First-principles data

interstitial H in amorphous In-Ga oxide (In:Ga = 1:5), mean over 12 sites with 1 Ga around the site by DFT-HSE06 (remark: a learned potential made the glass; not checked against measurements; in r2SCAN it would probably ionise first at some sites) → easiest single-hop barrier for hydrogen migration among the metal cations, charge state -1 0.91 eV
V_O filled by one H in amorphous In-Sn-O, In:Sn = 1:1, average over sites by HSE06 (relaxed in HSE06) (remark: a learned potential made the glass; not checked against measurements) → lowest single-hop barrier from metal-bound H to hydroxyl, charge state +1 0.82 eV
V_O filled by one H in amorphous In-Al-O, In:Al = 2:1, average over sites by DFT-r2SCAN (remark: a learned potential made the glass; not checked against measurements; in r2SCAN it would probably ionise first at some sites) → easiest single-hop barrier for hydrogen migration among the metal cations, charge state +1 1.24 eV